First-principles data

With r²SCAN, we obtain for Cu2TcBr6 in R-3 a net magnetic moment of 0.00 μB/atom.
Calculations on SrGa3Ge in I4mm with LDA yield a net magnetic moment of 0.00 μB/atom.
Calculations on Na2SrGeSe4 in I-42m with r2SCAN+rVV10 yield a net magnetic moment of 0.00 μB/atom.
With r²SCAN, we obtain for Y4IrCd in F-43m a net magnetic moment of 0.00 μB/atom.
Calculations on Ag5AuCd4 in P-1 with r²SCAN yield a net magnetic moment of 0.00 μB/atom.
Calculations on MgZr3N in Pm-3m with r²SCAN yield a net magnetic moment of 0.00 μB/atom.
With r2SCAN+rVV10, we obtain for Sn5Se4 in P21/c a net magnetic moment of 0.00 μB/atom.
Calculations on K2Er2B2SeO10 in P21/c with r²SCAN (remark: 4f moments left out) yield a net magnetic moment of 0.00 μB/atom.
Calculations on Sc3MgRh4 in Im-3m with r²SCAN yield a net magnetic moment of 0.00 μB/atom.
With r²SCAN, we obtain for RhP3 (rhodium triphosphide) in Im-3 a net magnetic moment of 0.00 μB/atom.
Calculations on bixbyite diindium trioxide with HSE06 yield a net magnetic moment of 0.00 μB/atom.
With r²SCAN, we obtain for olivine-type Mg2SiS4 in Pnma a net magnetic moment of 0.00 μB/atom.
Calculations on LiAgHgI4 in I-4 with r2SCAN+rVV10 yield a net magnetic moment of 0.00 μB/atom.
With r²SCAN, we obtain for LaYBi in P4/nmm a net magnetic moment of 0.05 μB/atom.
Calculations on Sr5Nb4O15 in P-3c1 with r²SCAN yield a net magnetic moment of 0.00 μB/atom.
With r2SCAN+rVV10, we obtain for Sc3SnO in P4/mbm a net magnetic moment of 0.00 μB/atom.